[r²SCAN ΔSCF on r²SCAN+rVV10 geometries] amorphous Al₂O₃ with a surface OH density of 7.2 nm⁻², surface Al atom (bonded to 4 O, and to Si of the adsorbate; 1.4 Å below the adsorbate-free surface's top heavy atom) beside reacted SiH2 (turned into H3OSi (with OH from the slab, on Al)), areal coverage of 0.90 per square nanometer (remark: its lab check passed, but had no case like this; one small patch, and a learned potential made the glass; the surface is metastable, as it has a lower form; its calibration, in a metal, may not carry over; other products may be lower): Al 2p3/2 BE (vs. E_vac of the adsorbate-free surface, one-point calibration to experiment) = 79.22 eV